Computed values

* TiIrCdAl (F-43m): DFT (PBEsol) hole effective mass (harmonic mean over directions) 0.735 m₀, shear modulus (VRH average) 34.60 GPa, Young's modulus E in the Hill approximation 97.29 GPa, c11 182.0 GPa, c12 167.1 GPa
* Ca2Zr2PbGeO10 (P1): AM05 (remark: doubtful) hole effective mass (harmonic mean over directions) 3.196 m₀